DFT results

r2SCAN meta-GGA predicts that AgCuGa$_{2}$Te$_{3}$S in Cm (+1.5% isotropic strain within the (001) plane) has a lattice constant a of 8.578 angstrom, a lattice parameter b of 8.398 angstrom, a c of 7.277 angstrom, a density of 5.632 g/cm3, an average nearest-neighbor distance ⟨d$_{NN}$⟩ of 2.445 angstrom and a shortest Cu–neighbor distance in the first coordination shell of 2.276 angstrom.

HISS predicts that NaAg$_{3}$SiSe$_{4}$ in P$\bar{4}$3m has a calculated bandgap energy of 1.94 eV.

r2SCAN+D3(BJ)-ATM gives Ge$_{2}$SiC in Pmm2 (-1.5% isotropic strain within the (001) plane) (remark: doubtful: the k-mesh, or the interpolation on it, may be too coarse) a mean atomic volume of 15.5 A^3/atom.

GGA-PBEsol gives TiV5C3 in R3 (remark: without LO-TO splitting) an ω$_{max}$(Γ) of 717 cm-1.

r2SCAN meta-GGA predicts that Al$_{3}$PAs$_{2}$ in I$\bar{4}$m2 (+2% isotropic strain within the (001) plane) has a mean atomic volume of 22.5 A^3/atom.

PBEsol+D3 gives SrGaAlS$_{4}$ in P4/nbm a mean atomic volume of 22.4 A^3/atom.

LDA (VWN) gives Ca$_{4}$AsTe$_{2}$Cl in I4/mmm (remark: doubtful) a directional harmonic mean hole mass ⟨1/m$_{h}$*⟩⁻¹ of 0.613 m_0.

r2SCAN meta-GGA gives metallic silver (-1.5% isotropic strain within the (111) plane) a room-temperature resistivity of 1.6 micro-ohm cm. Experiment gives unstrained Ag (fcc, Fm-3m) a resistivity of 1.6 μΩ cm (293 K).

SevenNet-l3i5 (machine-learned potential) predicts that HgZnS2 in Pmn21 has a G$_{VRH}$ of 19.25 GPa, an E$_{Hill}$ of 51.89 GPa, a Hill-averaged Poisson ratio of 0.348, a longitudinal sound velocity v$_{l}$ (polycrystalline) of 3.752 km/s, a shear sound speed (polycrystalline) of 1.813 km/s and a Debye temperature from elastic wave velocities of 212.1 K.

SevenNet-l3i5 (machine-learned potential) predicts that V$_{5}$Ir in Cmmm has a mean atomic volume of 13.8 A^3/atom.

vdW-DF3-opt2 predicts that zirconium(IV) telluride in R$\bar{3}$m (uniaxial [11$\bar{2}$0] strain of +1.2%) has a density of states within about 0.2 eV of the Fermi energy of 0.307 states/eV per atom, an avg. Fermi velocity v$_{F}$ of 5.036 10⁵ m/s, a strain-induced change in total energy of 0.759 meV/atom and a uniaxial stress σ (positive in tension) of 0.665 GPa.

PET-OMAD-S (machine-learned potential) predicts that Ba2SrSi6 in R-3 has a G$_{VRH}$ of 32.51 GPa, an E$_{Hill}$ of 80.78 GPa, a highest Gamma-point phonon wavenumber of the calculated cell of 412.8 cm-1, a BaSi$_{2}$–SrSi$_{2}$ mixing energy (P$\bar{3}$m1 endmembers as reference) of 3.734 meV/atom, a Hill-averaged Poisson ratio of 0.242 and a longitudinal sound velocity v$_{l}$ (polycrystalline) of 4.841 km/s.